DFT results

BEEF-vdW gives Zr2InN in P63/mmc (-0.75% uniaxial strain along [0001]) a theoretical bandgap of 0.00 eV.